First-principles data

formula & system & functional & remark & shortest bond length W-W [Å] & longest bond length W-W [Å] & bond length W-C (to the adsorbate) [Å] & bond length W-O (to the adsorbate) [Å] \\
\hline
bare W(110) & surface W atom (bonded to 10 W, and to C and O of the adsorbate; 0.1 Å above the adsorbate-free surface's top heavy atom; one of 6 alike) beside the adsorbed product of the step CCTBA → CO* + C11H10Co2O5* (CCTBA dissociates at its Co-C bond), coverage 0.88 per nm² & r2SCAN+rVV10 & the product may have lower forms & 2.69 & 3.18 & 2.21 & 2.24 \\